formula; system; theory; remark; lower limit of log10 of the uptake rate on TiN(100) over that on SiO2 (250 °C); lower limit of log10 of the uptake rate on TiN(100) over that on SiO2 (350 °C); upper limit of log10 of the uptake rate on TiN(100) over that on SiO2 (250 °C); upper limit of log10 of the uptake rate on TiN(100) over that on SiO2 (350 °C)
bare TiN(100) vs. amorphous SiO₂ (4.1 OH nm⁻²); "initial uptake of tricarbonyl(trimethylenemethane)ruthenium after the inhibitor acetylacetone (enol) (100 Pa; a layer with a one-molecule gap in each cell wherever it stays), precursor gas at 10 Pa"; transition-state theory on r2SCAN+rVV10 (no better than guessing on published processes); "this method missed its lab check on sticking probabilities; first steps on ideal surfaces, not a film's selectivity; one patch of a glass that a learned potential made; the limits are for a further step that takes 1 s or no time; the reference surface relaxed to a lower form; the slab has a lower form; this approach missed its lab check on selectivity; uptake on TiN(100) may be too low"; -18.3; -15.5; -16.8; -12.2